{"formula": "Na2TiAs2", "sg": "Ibam", "xc": "r2SCAN+rVV10", "ρ_calc [g/cm^3]": 3.21, "energy relative to competing phases [meV per atom]": 78, "cohesion energy [eV atom⁻¹]": 3.36}
{"formula": "ZnTi2O2(AsO4)2 (100)", "sg": "#14", "case": "against: Si", "xc": "band alignment (HSE06, as a correction to r2SCAN+rVV10)", "remark": "about 0.4 eV less on a face of like energy", "VBO relative to Si (HSE06, lowest-energy facet, positive for a VBM below that of Si) [eV]": 3.63}
{"formula": "FeNi2", "sg": "#71", "xc": "r²SCAN", "formation energy from the elements [eV atom⁻¹]": -0.09}
{"formula": "Ag2GaBO4", "sg": "#82", "xc": "r2SCANh", "calculated E_g^dir [eV]": 2.17, "calculated SOC-corrected band gap [eV]": 1.75, "ρ_calc [g/cm^3]": 6.70, "energy relative to competing phases [meV per atom]": 68}
{"formula": "Nb5Pb2Te2", "sg": "I4/mmm", "xc": "r2SCAN+rVV10", "ρ_calc [g/cm^3]": 8.93, "energy relative to competing phases [meV per atom]": 37, "cohesion energy [eV atom⁻¹]": 5.21, "N(E_F) [per eV per atom]": 0.81}
{"formula": "Ni6RuZn", "sg": "#123", "xc": "r²SCAN", "ρ_calc [g/cm^3]": 9.54, "energy relative to competing phases [meV per atom]": 34, "cohesion energy [eV atom⁻¹]": 4.49, "N(E_F) [per eV per atom]": 0.60}
{"formula": "Lu2NiSi6", "sg": "#65", "xc": "r²SCAN", "formation energy from the elements [eV atom⁻¹]": -0.47}
{"formula": "ZrCoSn", "sg": "#189", "xc": "r²SCAN", "magnetic moment [μ_B/atom]": 0.00}
{"formula": "hexagonal tantalum disilicide (10-11)", "xc": "r²SCAN", "surface energy σ [J/m2]": 1.99}
{"formula": "LaLuSe3 (101)", "sg": "#62", "xc": "r2SCAN+rVV10", "surface energy σ [J/m2]": 0.71}
{"formula": "Y2Si3", "sg": "#71", "xc": "r2SCAN+rVV10", "formation energy from the elements [eV atom⁻¹]": -0.59}
{"formula": "Sr4Nb4O13(O2)", "sg": "#4", "case": "non-spin-polarized", "xc": "r²SCAN", "ρ_calc [g/cm^3]": 5.07, "cohesion energy [eV atom⁻¹]": 6.30}